Computed values

| compound | case | theory | remark | result |
|---|---|---|---|---|
| amorphous multicomponent oxide with In, Ga and Zn cations in a mole ratio of 2:1:2 | Zn atom (neighbours O at 1.89, 1.98, 1.99 and 2.09 Å; nearest metal Zn at 3.20 Å), defect-free, quenched sample 6 | r²SCAN ΔSCF | not checked against measurements; a learned potential made the glass | XPS chemical shift ΔE_b of the Zn 2p level relative to its mean in the defect-free film -0.14 eV |
| amorphous In-Zn-O with In:Zn = 1:2 | Zn atom (neighbours O at 1.94, 1.98, 2.03 and 2.05 Å; nearest metal Zn at 2.97 Å), defect-free, quenched sample 5 | LAK ΔSCF on r²SCAN geometries | not checked against measurements; a learned potential made the glass | XPS chemical shift ΔE_b of the Zn 2p level relative to its mean in the defect-free film 0.20 eV |
| amorphous HfO2 on amorphous InGaZnO4 | Zn atom (bonded to 4 O at 1.91 to 2.17 Å; 2.3 Å from the defect's centre; 0.2 Å into the amorphous HfO2 from the interface) at interstitial H (charge +1; 1.0 Å into the amorphous InGaZnO4 from the interface) in a stack | PBEsol ΔSCF on HSE06 geometries | atoms' shifts narrowly missed their lab check; one small model of the interface; the band offset between the layers probably has the wrong sign | Zn 2p binding energy shift relative to the average inside the defect-free amorphous InGaZnO₄ -0.24 eV; initial-state component of the Zn 2p binding-energy shift, referenced to the average peak position inside the pristine a-InGaZnO₄ -0.08 eV; final-state shift ΔE_FS(Zn 2p) vs. the mean line inside a-InGaZnO₄ without the defect -0.16 eV |
| amorphous InGaZnO4 of low density (5.24 g/cm³) | Zn atom (neighbours O at 1.84, 1.90, 2.04 and 2.16 Å; nearest metal In at 3.00 Å; 3.02 Å from the defect) at interstitial H (charge +1; as a hydroxyl; nearest metals Zn at 2.5 Å, In at 2.7 Å, Zn at 3.0 Å, Zn at 3.1 Å and Ga at 3.4 Å) | HSE06 ΔSCF on r²SCAN geometries | not checked against measurements; a learned potential made the glass; includes a lasting rearrangement of the glass; without the cell's charged background, about 0.2 eV higher per unit of positive charge | XPS chemical shift ΔE_b of the Zn 2p level relative to its mean in the defect-free film -0.22 eV |
| amorphous In-Ga-Zn oxide (In:Ga:Zn = 1:1:4) | Zn atom (with a share of the trapped electrons; neighbours O at 1.97, 2.05 and 2.07 Å; nearest metal Zn at 2.50 Å; 1.58 Å from the defect) at an O vacancy with one H 2.9 Å away (charge -1; as H on metal; the missing O was bonded to 4 Zn; the metals nearest to the vacant site are Zn at 1.1 Å, Zn at 1.6 Å, Zn at 2.2 Å, Zn at 3.2 Å and Zn at 3.3 Å) | r²SCAN ΔSCF | not checked against measurements; a learned potential made the glass; metals trap two of the electrons, and in HSE06 such forms are almost never as stable as charge +1; includes a lasting rearrangement of the glass; without the cell's charged background, about 0.2 eV higher per unit of positive charge | XPS chemical shift ΔE_b of the Zn 2p level relative to its mean in the defect-free film 0.07 eV |
| amorphous In-Zn-O with In:Zn = 1:3 | metal atom (of those within 4 Å) whose 1s level changes most at interstitial H (charge +1) | LAK ΔSCF on r²SCAN geometries | not checked against measurements; a learned potential made the glass; without the cell's charged background, about 0.2 eV higher per unit of positive charge; some sites include a lasting rearrangement of the glass | lowest Zn 2p chemical shift from the mean zinc binding energy in the defect-free film (25 sites where the atom is zinc) -0.37 eV; Zn 2p core-level shift (CLS) from the mean Zn 2p BE of the defect-free film, maximum across the 25 sites that are Zn 0.97 eV; Zn 2p XPS binding-energy shift from the element's average in the defect-free film (mean over the 5 sites 3-fold coordinated by O) 0.58 eV; Zn 2p XPS binding-energy shift from the element's average in the defect-free film (mean over the 20 sites 4-fold coordinated by O) 0.15 eV |
| amorphous In-Zn oxide (In:Zn = 1:1) | Zn atom (neighbours O at 1.87, 1.87 and 1.93 Å; nearest metal In at 3.04 Å; 2.4 Å from the defect) at an O vacancy (charge +2; the missing O was bonded to 2 In and 2 Zn; nearest metals Zn at 2.4 Å, In at 2.5 Å, Zn at 2.7 Å, In at 2.8 Å and Zn at 2.9 Å) | r²SCAN ΔSCF | not checked against measurements; a learned potential made the glass; without the cell's charged background, about 0.2 eV higher per unit of positive charge | XPS chemical shift ΔE_b of the Zn 2p level relative to its mean in the defect-free film 0.94 eV |
| amorphous multicomponent oxide with In, Ga and Zn cations in a mole ratio of 1:3:6 | Zn atom (neighbours O at 1.95, 1.97 and 2.12 Å; H at 1.57 Å; nearest metal Zn at 2.79 Å; 1.57 Å from the defect) at interstitial H (charge -1; as H on metal; nearest metals Zn at 1.6 Å, Zn at 1.9 Å, Zn at 2.7 Å, Ga at 2.9 Å and Zn at 3.3 Å) | r²SCAN ΔSCF | not checked against measurements; a learned potential made the glass; usually not the lowest form at this charge; includes a lasting rearrangement of the glass; without the cell's charged background, about 0.2 eV higher per unit of positive charge | XPS chemical shift ΔE_b of the Zn 2p level relative to its mean in the defect-free film 0.10 eV |
| amorphous In-Ga-Zn oxide (In:Ga:Zn = 1:1:2) | Zn atom (neighbours O at 1.94, 1.96, 2.06 and 2.14 Å; nearest metal Zn at 2.86 Å), defect-free, quenched sample 7 | LAK ΔSCF on r²SCAN geometries | not checked against measurements; a learned potential made the glass | XPS chemical shift ΔE_b of the Zn 2p level relative to its mean in the defect-free film 0.21 eV |
| amorphous Ga-Zn-O with Ga:Zn = 1:2 | Zn atom (neighbours O at 1.82, 1.84 and 1.97 Å; nearest metal Zn at 2.75 Å; 2.13 Å from the defect) at an O vacancy (charge +2; the missing O was bonded to 2 Ga and 2 Zn; nearest metals Zn at 2.1 Å, Ga at 2.5 Å, Ga at 2.6 Å, Ga at 2.6 Å and Zn at 2.7 Å) | LAK ΔSCF on r²SCAN geometries | not checked against measurements; a learned potential made the glass; without the cell's charged background, about 0.2 eV higher per unit of positive charge | XPS chemical shift ΔE_b of the Zn 2p level relative to its mean in the defect-free film 0.07 eV |
| amorphous multicomponent oxide with In, Ga and Zn cations in a mole ratio of 1:4:1 | Zn atom (neighbours O at 1.93, 1.99, 2.14 and 2.32 Å; H at 1.65 Å; nearest metal Zn at 2.65 Å; 1.65 Å from the defect) at interstitial H (charge -1; as H on metal; nearest metals Zn at 1.7 Å, Zn at 1.7 Å, Ga at 2.6 Å, Ga at 3.1 Å and In at 3.3 Å) | LAK ΔSCF on r²SCAN geometries | not checked against measurements; a learned potential made the glass; usually not the lowest form at this charge; without the cell's charged background, about 0.2 eV higher per unit of positive charge | XPS chemical shift ΔE_b of the Zn 2p level relative to its mean in the defect-free film -0.09 eV |
| amorphous Ga-Zn-O with Ga:Zn = 2:1 | nearest metal to an H on metal at interstitial H (charge -1) | LAK ΔSCF on r²SCAN geometries | not checked against measurements; a learned potential made the glass; without the cell's charged background, about 0.2 eV higher per unit of positive charge; some sites include a lasting rearrangement of the glass; most sites probably have a lower form | lowest Zn 2p chemical shift from the mean zinc binding energy in the defect-free film (8 sites where the atom is zinc) -0.33 eV; Zn 2p core-level shift (CLS) from the mean Zn 2p BE of the defect-free film, maximum across the 8 sites that are Zn 0.74 eV |